Computed values

Formula	Case	Method	Remark	Result
clean rutile GeO2 (110) surface	ordered monolayer of the carboxylic acid C13H26O2 (R-COOH → RCOO* + H*, R = dodecyl, H* on a surface anion)	optB88-vdW on rev-vdW-DF2 geometries	this kind of calculation missed its lab check; sensitive to the slab's thickness; at one density or more, protons moved, so the layer isn't quite the equation's product	surface density that minimises the energy per adsorbed molecule (2.8, 3.74 and 4.2 compared) 3.74 molecules/nm²
bare tetragonal SrTiO3(001), TiO2-ended	ordered monolayer of the phosphonic acid C6H7O3P (R-PO(OH)2 → RPO3H* + H*, R = phenyl, H* on a surface anion)	r²SCAN+rVV10 on rev-vdW-DF2 geometries	this kind of calculation missed its lab check; at one density or more, not every molecule is bonded to the surface; at one density or more, protons moved, so the layer isn't quite the equation's product	surface density that minimises the energy per adsorbed molecule (2.2, 3.3 and 4.95 compared) 3.30 molecules/nm²
hydroxylated wurtzite ZnO(0001), with 5.6 bridging OH per nm²	ordered monolayer of the aminosilane C16H37NSi (O-H* + R-SiMe2(NMe2) → O-SiMe2R* + HNMe2, R = dodecyl)	r²SCAN+rVV10 on rev-vdW-DF2 geometries	this kind of calculation missed its lab check; the polar slab has an unscreened field	grafting density that minimizes the energy per molecule (candidates 2.22 and 2.77) 2.77 molecules/nm²
pristine Rh(111)	ordered monolayer of the phosphonic acid C6H7O3P (R-PO(OH)2 → RPO3H* + ½ H2, R = phenyl)	optB88-vdW on rev-vdW-DF2 geometries	this kind of calculation missed its lab check	surface density that minimises the energy per adsorbed molecule (3.22, 4.02 and 4.6 compared) 4.02 molecules/nm²
pristine Cu(100)	ordered monolayer of the carboxylic acid C7HF5O2 (R-COOH → RCOO* + ½ H2, R = pentafluorophenyl)	r²SCAN+rVV10 on rev-vdW-DF2 geometries	this kind of calculation missed its lab check	surface density that minimises the energy per adsorbed molecule (2.63, 3.16 and 3.94 compared) 3.16 molecules/nm²
bare Au(111)	ordered monolayer of the carboxylic acid C8H8O2 (R-COOH → RCOO* + ½ H2, R = benzyl)	optB88-vdW on rev-vdW-DF2 geometries	this kind of calculation missed its lab check; without the herringbone reconstruction	surface density that minimises the energy per adsorbed molecule (3.43, 3.92 and 4.58 compared) 3.43 molecules/nm²